Simulation summary

rs-CaO (16-f.u. supercell, 4 Ca replaced with Ba), single quasirandom atomic arrangement, relaxed to σ_ij = 0 / LDA (remark: not checked against measurements) / ΔE with respect to 0.75 CaO (rock salt) + 0.25 BaO (rock salt): 185.0 meV per formula unit